| compound | symmetry | case | theory | remark | result |
|---|---|---|---|---|---|
| Ag₃CsTe₂ | P-3m1 | - | PET-MAD, harmonic (on a structure that the potential relaxed and DFT didn't) | - | frequency of the softest zone-centre optic mode with a machine-learning interatomic potential (negative when imaginary) 20 cm⁻¹; ML-potential frequency of the top Gamma-point phonon excluding the LO shift 113 cm⁻¹; lowest phonon frequency at cell-doubling wavevectors from a machine-learning potential (negative if imaginary) -30 cm⁻¹; MLIP minimum phonon frequency ω_min (negative if imaginary, otherwise 0) -30 cm⁻¹; MLIP maximum phonon frequency 131 cm⁻¹ |
| GdCs₅S₄ | P-42c | - | PBE | - | mass density 3.51 g/cc; energy above the lowest-energy combination of other phases 59 meV per atom; atomization energy per atom 3.25 eV atom⁻¹ |
| Ga₃YS₆ | R3 | - | r2SCAN | - | volume 22.6 Å^3/atom |
| FeO (iron(II) oxide) | C2/m | gap: HSE06, wavelength: 589, thickness: 500 | r2SCAN+U with independent particles and HSE06's gap, where absorption reaches 1 per μm | 0.74 eV above the gap | photon energy at α = 1 × 10⁴ cm⁻¹ 3.00 eV |
| OH₂SeCl₂ | P1 | - | PET-MAD, harmonic (on a structure that the potential relaxed and DFT didn't) | - | frequency of the softest zone-centre optic mode with a machine-learning interatomic potential (negative when imaginary) 74 cm⁻¹; ML-potential frequency of the top Gamma-point phonon excluding the LO shift 3681 cm⁻¹; lowest phonon frequency at cell-doubling wavevectors from a machine-learning potential (negative if imaginary) 10 cm⁻¹; MLIP maximum phonon frequency 3699 cm⁻¹ |
| Rb₂MnCl₄ (rubidium tetrachloromanganate(II)) | I4/mmm | - | r2SCAN+rVV10 | - | net spin moment 0.00 Bohr magnetons per atom |
| Mg₅BaSb₄ | Pmmn | - | r2SCAN | - | ΔE_f -0.71 eV atom⁻¹ |
| Pt₃Ni₄Nb₂Ti | Cm | - | r2SCAN | - | relative excess of N(E) just below E_F over N(E) just above -6 %; DOS on the side of E_F with fewer states 0.43 per eV per atom |